First-principles data

Mg5OTe4 (I-4m2, no. 119) was studied in DFT-PBEsol, where its Voigt–Reuss–Hill shear modulus equals 15.17 GPa, its E_Hill equals 40.98 GPa, its c11 equals 72.36 GPa, its c12 equals 32.89 GPa and its c13 equals 32.71 GPa.
Within DFT-HSE06, Ti3TaNi2 (Fmm2) is found to have an enthalpy of formation of -0.22 eV/atom.
Within r2SCAN+SOC, ZnK2GeCl6 (R3, no. 146) is found to have a hole conductivity effective mass (directional harmonic mean) of 4.461 m_e.
Within DFT-r2SCAN, Ga2GeS (R-3m, no. 166) is found to have a mean density of states in a window of roughly ±0.2 eV centred on E_F of 0.374 states/eV per atom and a ⟨v_F⟩ of 9.322 10⁵ m/s.
AlGaSc2N4 (P2/m, no. 10) ([100] axis strained by +2%, remaining dimensions unchanged) was studied in DFT-HSE06, where its computed band gap equals 2.32 eV.
W2VS4 (C2/m, no. 12) was studied in DFT-PBEsol (remark: without LO-TO splitting), where its highest Γ-point phonon frequency equals 401 1/cm.
Cu3HfS4 (P-43m, no. 215) was studied in DFT-HSE06 (remark: doubtful: the average over energy may be far from the value at the Fermi level itself, and can even change the other way), where its mean density of states in a window of roughly ±0.2 eV centred on E_F equals 0.899 states/eV per atom.
Within SOGGA, CaSrRbCsAs2 (Pmm2, no. 25) (remark: doubtful) is found to have a mean clamped-ion dielectric constant of 6.302 and an isotropically averaged refractive index n(λ → ∞) of 2.510.
Within DFT-HSE06, Ca2MgS3 (Immm, no. 71) (remark: doubtful) is found to have an effective mass of electrons of 0.41 m_e.
Within revPBE0, ZnHg2Cd2Se5 (Cm, no. 8) is found to have a computed direct band gap of 1.476 eV.
manganese metasilicate (MnSiO3) (Pmma, no. 51) (at the lattice parameters of CuSiO3) was studied in B1WC, where its net magnetic moment μ equals 1.00 μB/atom.
Within PET-MAD-S 1.6 (machine-learned potential), FrAsN2 (Fd-3m, no. 227) is found to have a lowest zone-centre optic mode frequency (negative when imaginary) of -224.9 1/cm.
Within MACE-MPA-0 (machine-learned potential), VTaCN (Imm2, no. 44) is found to have a Voigt–Reuss–Hill shear modulus of 121.5 GPa, an E_Hill of 322.2 GPa, a Poisson's ratio ν_H in the Hill approximation of 0.325, a v_L (polycrystal) of 6.696 km/s, a polycrystalline shear wave velocity of 3.406 km/s and a Debye temperature (elastic) of 523.7 K.
RbYS2 (P63/mmc) (+1.5% biaxial strain in the (10-10) plane) was studied in GLLB-SC, where its computed direct band gap equals 5.208 eV.
Within DFT-PBEsol, Ti4TaC5 (I4/m, no. 87) is found to have an atomic volume of 10.1 Å3/atom.
Ta3ZrGe2 (Fmm2, no. 42) was studied in DFT-HSE06, where its computed band gap equals 0.00 eV.
Tl2RbKO2 (Cm, no. 8) (biaxially strained by -2.4% in the (010) plane) was studied in DFT-PBEsol, where its lowest zone-centre optic mode frequency (negative when imaginary) equals 51.91 1/cm, its mean clamped-ion dielectric constant equals 5.222 and its isotropically averaged refractive index n(λ → ∞) equals 2.285.
Within WC, Cd3MgSeTe3 (R3m, no. 160) is found to have a computed direct band gap of 0.686 eV.
AgCuGeS2Te (Cm, no. 8) was studied in DFT-HSE06, where its computed band gap equals 1.19 eV.
Within DFT-r2SCAN, CaCdAsCl (R-3m) (remark: doubtful: it includes the strain energy of another functional's geometry) is found to have an enthalpy of formation of -1.46 eV/atom.
Within DFT-PBEsol, CuNiSr2 (R3m, no. 160) is found to have a bulk modulus K of 27 GPa.
Within DFT (LDA), RbLiS (P42/mmc, no. 131) (remark: doubtful: it includes the strain energy of another functional's geometry) is found to have an enthalpy of formation of -0.92 eV/atom.
Within DFT (LDA), Rh3V (Pm-3m, no. 221) (uniaxial strain ∥ [001]: -1.2%) is found to have a mean density of states in a window of roughly ±0.2 eV centred on E_F of 0.580 states/eV per atom, a ⟨v_F⟩ of 4.990 10⁵ m/s, a strain energy E_s of 1.942 meV atom⁻¹ and an applied uniaxial stress (σ > 0 for tension) of -4.139 GPa.
Sn3PbTe4 (Cmmm, no. 65) was studied in DFT-PBEsol (remark: without LO-TO splitting), where its highest Γ-point phonon frequency equals 116 1/cm.
La4GePTe2 (P2/m, no. 10) was studied in DFT-PBEsol, where its computed band gap equals 0.00 eV.
Mg2NaCsSbAs (Imm2, no. 44) was studied in DFT-r2SCAN, where its hole conductivity effective mass (directional harmonic mean) equals 0.580 m_e, its highest zone-center phonon frequency of the computed cell equals 329.2 1/cm and its formation energy referenced to the P4mm phases of CsNaMg2Sb2 and CsNaMg2As2 equals 6.742 meV atom⁻¹.
PbSnPt2 (P-6m2, no. 187) was studied in HISS, where its computed band gap equals 0.00 eV.
Cu2SrO3 (Pmmn, no. 59) (uniaxial strain ∥ [001]: -0.5%) was studied in optB88-vdW, where its mean density of states in a window of roughly ±0.4 eV centred on E_F equals 0.297 states/eV per atom.
Within DFT-r2SCAN, BeGeSb2 (I-42d, no. 122) is found to have an enthalpy of formation of 0.01 eV/atom.
Within PET-OMat-S (machine-learned potential), lithium oxide (Li2O) (P42/mnm, no. 136) (biaxially strained by -3.6% in the (110) plane) is found to have a strain energy E_s of 16.75 meV atom⁻¹ and a mean in-plane normal stress in the tension-positive convention of -8.366 GPa.
Within SevenNet-l3i5 (machine-learned potential), AlIn3As2Sb2 (Cmm2, no. 35) is found to have a bulk modulus K of 45 GPa.
Within DFT-PBEsol, V2NbTaO10 (Amm2, no. 38) (remark: without LO-TO splitting) is found to have a highest Γ-point phonon frequency of 984 1/cm.